La₂NiGa₆(110) surface (Fm-3m, No. 225), 9.4 Å thick layer by PET-OMat-S (machine-learned potential) => γ_surf 0.91 J m⁻²
SnGeTe3 (Ima2), In substituting for Sn, 1 in 6 by PBEsol => cell length a 4.141 Å, b lattice parameter 12.53 Å, c-axis lattice parameter 12.00 Å, avg. dopant–NN distance (6 neighbors) 3.046 Å, atomic volume change ΔΩ/Ω_0 0.335 %
LaSb, slab cut parallel to the (110) plane, ca. 15 Å thick, outermost lanthanum exchanged for gadolinium by r2SCAN => work function Φ 3.72 eV
In₃Ga₄AlN₈ (R3m, No. 160), Ge-for-In substitution (site 2 of 3), site fraction 1/9 by r2SCAN (remark: doubtful) => theoretical width of the largest electronic gap close to E_F 0.594 eV
Ag₄SiCO₆ (Pm, No. 6) by PBEsol => S-wave velocity of the polycrystalline material 1.690 km s⁻¹, θ_D^el 246.1 K
YSc₂In₃N₆ (P4/mmm, No. 123), neutral Y vacancy, pure-element reservoirs, 48-atom supercell by r2SCAN => energy of formation 9.60 eV
MgCu₂SiS₄(100) surface (I-42m, No. 121), 13.4 Å thick layer by LDA => conduction band minimum below the vacuum level 4.82 eV
Pt₂ZnGe₂, slab cut parallel to the (11-20) plane, slab thickness of about 9 Å, indexed in the ordered cell, Pt atoms nearest the surface replaced with Ni by HISS => work function Φ 4.50 eV